Computed values

According to HSEsol, the (11-20) surface of BaLaNi2As2 (P-3m1) (4.1 Å film) has a work function φ of 3.47 eV.
At the DFT (r2SCAN) level, N substituting for Se (site 3 of 5) in NbW3Se5Te3 (P3m1) (1 in 15) (remark: doubtful: it includes the strain energy of another functional's geometry) shows a ΔE_sub of 1.36 eV.
At the PET-OMat-S (machine-learned potential) level, Al₈Ni₄Co₂RuIr (No. 42) shows a compression modulus of 172 GPa.
At the optB88-vdW level, purple plague (AuAl2) (Fm-3m) shows an average DOS within approximately ±0.4 eV of the Fermi level of 0.290 states/eV per atom.